DFT results

crystal & space group & system & functional & remark & result \\
\hline
Pd2AuAl3 & P4/mmm & - & vdW-DF-C09 & - & volume 14.9 Å³ per atom \\
Ca3Sr3GeS8 & R-3m & - & DFT-PBEsol & doubtful & mean electronic relative permittivity 5.375; long-wavelength refractive index (mean over directions) 2.318 \\
In3GaP3As & Pm & at 6 GPa & DFT-HSE06 & - & volume 23.2 Å³ per atom \\
Ta2Si (ditantalum silicide) & P-3m1 & - & MACE-MPA-0 (machine-learned potential) & - & lowest optical phonon at the zone centre (negative if imaginary) 88.54 cm⁻¹ \\